Calculated properties

Co3 Fe2 Ni3 [#69], Al$_{Ni}$ defect (next to 6 Co, 4 Fe and 2 Ni), 16.7% Al substitution / GGA-PBEsol / electronic DOS in a window of about ±0.4 eV centered on the Fermi energy 0.938 states/eV per atom / near-E$_{F}$ spin polarization -40.92 % / net magnetic moment of the simulation cell (spin only) 21.89 μB / maximum local spin moment 2.594 μB
t-HfO$_{2}$(100) surface, 9.0 Å thick film / HSE06@PBE / calculated E$_{g}$ (direct) 4.938 eV [expt.: bulk HfO2 (phase not stated): smallest direct gap 5.9 eV]
wurtzite InAs(10$\bar{1}$0) surface, 11.2 Å thick film / r2SCAN+rVV10 / EA 4.3 eV [expt.: InAs (phase not stated): electron affinity 4.9 eV (vacuum-cleaved surface)]
Hf1 O1 Si1 [#129], Se$_{O}$ defect, 1 in every 8 substituted / GGA-PBEsol / energy of substitution 3.9 eV
HfGe3O8 [C2/m] / SevenNet-l3i5 (machine-learned potential) / V/N 10 Å³/atom
Cd3 S1 Se1 Te1(11$\bar{2}$0) surface [#156], 6.6 Å thick film / PBEsol+D3(BJ) (remark: doubtful: it includes the strain energy of another functional's geometry) / surface energy per unit area 0.5 J/m^2
HfZr2N3 [Immm] / revPBE / electronic DOS in a window of about ±0.4 eV centered on the Fermi energy 0.320 states/eV per atom
dolomite-type MgCdC2O6 [R-3], Li substituting for Mg, 1 in 4 / PBE+D3 (remark: doubtful: it includes the strain energy of another functional's geometry) / energy of substitution 3.0 eV
O4 Si1 Ti1 [#13], N$_{O}$ defect (next to 2 Si and 1 Ti), 12.5% N substitution / vdW-DF-cx / net magnetic moment of the simulation cell (spin only) 1 μB / maximum local spin moment 0.659 μB
Cs2 S3 [#36], As$_{S}$ defect (7-fold site), 16.7% As substitution / PBEsol0 (remark: doubtful) / calculated largest spacing between adjacent energy levels near the Fermi level 2.003 eV
ordered W$_{0.5}$Mo$_{0.5}$Si$_{2}$ [#65], Si$_{Mo}$ (q = 0) defect, 36-atom host supercell / revPBE / electronic DOS in a window of about ±0.4 eV centered on the Fermi energy 0.238 states/eV per atom
YPtIn [P31m], neutral Pt vacancy (next to 3 In and 6 Y), 27-atom cell, from the pure elements / MACE-MPA-0 (machine-learned potential) / E$_{form}$ 2.6 eV
Nb1 O4 V1(100) surface [#44], 4.0 Å thick film / GGA-PBEsol / IP 4.1 eV
C5 Ge3 Pb4 Si4 [#6] / r²SCAN / electronic DOS in a window of about ±0.4 eV centered on the Fermi energy 0.190 states/eV per atom
InSb3Se3Te3 [Pm] / PET-OMat-S+D3(BJ) (machine-learned potential) (remark: without LO-TO splitting) / ω$_{max}$(Γ) 184 cm^-1
F1 K1(001) surface [#225], 10.8 Å thick film / WC (remark: doubtful: the pseudopotential, basis or grid may have caused an error) / calculated E$_{g}$ (direct) 5.485 eV [expt.: bulk F1 K1 (NaCl structure, Fm-3m): band gap 11.0 eV (approximate value)]